{"compound": "ZnO(0001) (wurtzite, hydroxylated, 5.6 bridging OH/nm²)", "system": "surface Zn atom (bonded to 5 O, and to Cl of the adsorbate; 1.0 Å below the adsorbate-free surface's top heavy atom) beside intact adsorbed BCl3, coverage 0.92 per nm²", "method": "r²SCAN ΔSCF on r²SCAN+rVV10 geometries", "remark": "its lab check passed, but had no case like this; the slab has an unscreened polarization field; the slab's own field lowers the top's lines by roughly 0.2 eV against the substrate's; at best metastable, as a reacted form is lower; a bond of the surface opens", "Zn 2p3/2 BE shift from the substrate signal [eV]": 0.00, "Zn 2p3/2 XPS shift due to initial-state effects, measured from the substrate's own peak [eV]": -0.43}